Computed values

formula	space group	theory	result
Pd12In3Al	P4/mmm	r²SCAN	Bader volume averaged over Pd sites 16.6 Å^3; Bader volume averaged over In sites 14.6 Å^3; Bader volume averaged over Al sites 7.2 Å^3
Ba9Sc2Si6O24	R-3	r²SCAN	Bader volume averaged over Ba sites 23.4 Å^3; Bader volume averaged over Sc sites 8.3 Å^3; Bader volume averaged over Si sites 2.8 Å^3; Bader volume averaged over O sites 15.6 Å^3
SrCa2IrO5	Immm	r²SCAN	Bader volume averaged over Sr sites 17.5 Å^3; Bader volume averaged over Ca sites 11.7 Å^3; Bader volume averaged over Ir sites 11.5 Å^3; Bader volume averaged over O sites 13.8 Å^3
La3ZnGe2	Pnma	r²SCAN	Bader volume averaged over La sites 26.4 Å^3; Bader volume averaged over Zn sites 20.9 Å^3; Bader volume averaged over Ge sites 31.9 Å^3
YMnCoC2	I-4m2	r²SCAN	Bader volume averaged over Y sites 14.4 Å^3; Bader volume averaged over Mn sites 9.1 Å^3; Bader volume averaged over Co sites 9.8 Å^3; Bader volume averaged over C sites 12.0 Å^3
NaTiVTe4	P1	r²SCAN+rVV10	Bader volume averaged over Na sites 10.7 Å^3; Bader volume averaged over Ti sites 11.0 Å^3; Bader volume averaged over V sites 12.0 Å^3; Bader volume averaged over Te sites 41.1 Å^3
La2RhGe2	C2/m	r²SCAN	Bader volume averaged over La sites 23.6 Å^3; Bader volume averaged over Rh sites 22.8 Å^3; Bader volume averaged over Ge sites 24.6 Å^3
Ni6InAl	P4/mmm	r²SCAN	Bader volume averaged over Ni sites 12.6 Å^3; Bader volume averaged over In sites 13.9 Å^3; Bader volume averaged over Al sites 5.1 Å^3
Mg4Ru	I4/m	r²SCAN	Bader volume averaged over Mg sites 8.7 Å^3; Bader volume averaged over Ru sites 58.8 Å^3
Ag5Au6Sn	Immm	r²SCAN	Bader volume averaged over Ag sites 16.0 Å^3; Bader volume averaged over Au sites 19.5 Å^3; Bader volume averaged over Sn sites 17.4 Å^3
ScNbFe2	Fm-3m	r²SCAN	Bader volume averaged over Sc sites 10.0 Å^3; Bader volume averaged over Nb sites 16.4 Å^3; Bader volume averaged over Fe sites 16.6 Å^3
LiUBr2Cl4	C2	r²SCAN+rVV10	Bader volume averaged over Li sites 3.8 Å^3; Bader volume averaged over U sites 17.6 Å^3; Bader volume averaged over Br sites 36.1 Å^3; Bader volume averaged over Cl sites 31.8 Å^3
Y2Co5Ni12	R-3m	r²SCAN	Bader volume averaged over Y sites 14.0 Å^3; Bader volume averaged over Co sites 11.3 Å^3; Bader volume averaged over Ni sites 12.6 Å^3
LaMgGaGe2	P3m1	r²SCAN	Bader volume averaged over La sites 23.4 Å^3; Bader volume averaged over Mg sites 6.8 Å^3; Bader volume averaged over Ga sites 21.9 Å^3; Bader volume averaged over Ge sites 32.9 Å^3
V5MoRh2	Amm2	r²SCAN	Bader volume averaged over V sites 10.8 Å^3; Bader volume averaged over Mo sites 17.3 Å^3; Bader volume averaged over Rh sites 18.7 Å^3
MoNiRhPt	I-4m2	r²SCAN	Bader volume averaged over Mo sites 12.6 Å^3; Bader volume averaged over Ni sites 10.8 Å^3; Bader volume averaged over Rh sites 14.5 Å^3; Bader volume averaged over Pt sites 16.8 Å^3
AgBiGe2O6	C2/c	r²SCAN	Bader volume averaged over Ag sites 19.4 Å^3; Bader volume averaged over Bi sites 17.5 Å^3; Bader volume averaged over Ge sites 8.1 Å^3; Bader volume averaged over O sites 15.1 Å^3
Pb2VO(PO4)2	P2_1/c	r²SCAN+U	Bader volume averaged over Pb sites 23.0 Å^3; Bader volume averaged over V sites 7.4 Å^3; Bader volume averaged over P sites 2.8 Å^3; Bader volume averaged over O sites 14.9 Å^3
ScMoB2	Pmc21	r²SCAN	Bader volume averaged over Sc sites 9.4 Å^3; Bader volume averaged over Mo sites 15.8 Å^3; Bader volume averaged over B sites 10.3 Å^3
RaNbO3	Pm-3m	r²SCAN	Bader volume averaged over Ra sites 23.5 Å^3; Bader volume averaged over Nb sites 10.2 Å^3; Bader volume averaged over O sites 12.5 Å^3
LiBa2Fe2N3	C2/c	r²SCAN	Bader volume averaged over Li sites 3.6 Å^3; Bader volume averaged over Ba sites 26.1 Å^3; Bader volume averaged over Fe sites 15.8 Å^3; Bader volume averaged over N sites 16.6 Å^3
Ti2Nb10InSn3	Pmmm	r²SCAN	Bader volume averaged over Ti sites 13.3 Å^3; Bader volume averaged over Nb sites 17.9 Å^3; Bader volume averaged over In sites 22.6 Å^3; Bader volume averaged over Sn sites 22.9 Å^3
La6Ge2PS3	C2/m	r²SCAN+rVV10	Bader volume averaged over La sites 23.1 Å^3; Bader volume averaged over Ge sites 35.1 Å^3; Bader volume averaged over P sites 32.6 Å^3; Bader volume averaged over S sites 30.2 Å^3
Dy2Te4SO14	P-1	r²SCAN	Bader volume averaged over Dy sites 13.1 Å^3; Bader volume averaged over Te sites 18.4 Å^3; Bader volume averaged over S sites 3.5 Å^3; Bader volume averaged over O sites 14.2 Å^3